crystal; case; functional; remark; length of the new Si-Ge bond in the product [Å]; length of the new H-Ge bond in the product [Å]
clean Si(001) 2×1; reaction SiH3Cl(g) → SiH2Cl* + H* (dissociative adsorption) at neighbouring atoms of two dimers in one row (bare Ge and bare Ge), 2.36 nm² cell; r2SCAN+rVV10; a state with two lone dangling bonds may have a lower, spin-polarized form; 2.37; 1.53